DFT results

orthorhombic Na5BaBr7 (Cmcm) by r2SCAN+rVV10 -> energy above hull 18 meV/atom, cohesive energy 3.36 eV/atom, density 3.71 g/cm³